Calculated properties

1. fcc Co(111)/orthorhombic SrZnO2(001) interface: r²SCAN+rVV10 minimum interfacial distance 1.97 Å, interface dipole 1.72 eV
2. Mo0.25W0.75Te2 on PtTeS: r²SCAN+rVV10 (remark: unreliable, as it has next to no gap) binding energy between the layers 18.11 meV Å⁻², interface spacing 3.453 Å, interface dipole -0.642 eV
3. cubic BaF2(111)/hexagonal WS2(0001) interface: r²SCAN+rVV10 ideal work of separation (W_sep) 0.26 J/m^2, minimum interfacial distance 2.90 Å, interface dipole -0.09 eV
4. Mo on 6H-SiC(0001): r²SCAN γ_int 1.85 J/m^2
5. AlN(11−20)–Ta(110) interface: r²SCAN+rVV10 equilibrium interface separation deq 2.01 Å
6. IrSc on amorphous HfO2: r²SCAN (remark: a learned potential made the glass; this method failed a lab check: effective work function on HfO₂) gate electrode EWF 3.647 eV
7. β-AlGa0.5In0.5O3–β-Ga2O3 heterointerface on a (−201) β-Al0.25Ga1.75O3 substrate: a dielectric-dependent hybrid with spin–orbit coupling conduction band lineup (second layer measured from the first layer) -0.248 eV, calculated Eg(first layer) 5.113 eV, calculated Eg(second layer) 5.118 eV
8. Fm-3m PtIn2(110) on Cmcm CaSO4(100): r²SCAN+rVV10 with HSE06 band edges (remark: this method failed a lab check: a barrier's change between two metals on one substrate) Ec − EF at the interface 3.72 eV, EF − Ev at the interface 4.50 eV
9. β-Ga2O3–β-In0.5Al0.5GaO3 heterointerface on a (001) β-Ga2O3 substrate: a dielectric-dependent hybrid with spin–orbit coupling (remark: this method failed a lab check: barrier for holes) valence band lineup (first layer measured from the second layer) -0.166 eV
10. K as an interstitial at the interface of SiO2 on Si(001), abrupt model, 1.69×10¹⁴ per cm²: r²SCAN (remark: energies inside the insulator are largely the cost of charging the slab; a lone dopant may differ; an idealized interface; this method failed its lab check) ΔE (interstitial in Si bulk minus main interface site) 4.60 eV, ΔE (main interface site → interfacial interstitial site) 0.00 eV, energy change on moving from the main interface site to an interstitial site in the interior of SiO2 0.14 eV
11. NbB(111)–W(110) interface: r²SCAN+rVV10 separation work 5.20 J/m^2, min(W_sep, 2γ_metal) 5.20 J/m^2, Young contact angle θY 71 degrees, equilibrium interface separation deq 1.86 Å
12. Ir3Ba gate electrode on a-HfO2: r²SCAN (remark: a learned potential made the glass) work function of the separated electrode 2.374 eV, unrelaxed work of separation 2.137 J/m^2